gaseous GaMe3(py)⁻, doublet, anion of: trimethyl(pyridine)gallium by ωB97X-D3(BJ) => Ga-C distance (center to ligand) 2.019 Å, Ga-N distance 1.998 Å, smallest C-Ga-C angle 112 degrees, largest C-Ga-C angle 113 degrees, smallest C-Ga-N angle 105 degrees, largest C-Ga-N angle 106 degrees
bimolecular gas-phase exchange Ga(C2H5)F2 + Zn(C2H5)2 → Ga(C2H5)2F + Zn(C2H5)F by ωB97X-D3(BJ) => Ga-C distance (new bond in the first product) 1.96 Å, Ga-C Mayer bond order (new bond in the first product) 1.03, Hirshfeld charge on the Ga in the first product 0.57 e, Zn-F distance (new bond in the second product) 1.76 Å, Zn-F Mayer bond order (new bond in the second product) 0.79, Hirshfeld charge on the Zn in the second product 0.56 e
bimolecular gas-phase exchange GaH(CH3)2 + BH3 → GaH2(CH3) + BH2CH3 by ωB97X-D3(BJ) => Ga-C distance (reacting bond in the first reactant) 1.97 Å, Ga-C Mayer bond order (reacting bond in the first reactant) 1.03, Hirshfeld charge on the Ga in the first reactant 0.47 e, B-H distance (reacting bond in the second reactant) 1.20 Å, B-H Mayer bond order (reacting bond in the second reactant) 0.98, Hirshfeld charge on the B in the second reactant 0.18 e
the transition state of the gas-phase ligand exchange Pt(CH2CHCH2)2 + Ga(CH3)3 → Pt(CH2CHCH2)(CH3) + Ga(CH2CHCH2)(CH3)2, singlet path by ωB97X-D3(BJ) => Ga-C distance (forming bond) 2.33 Å, Ga-C Mayer bond order (forming bond) 0.48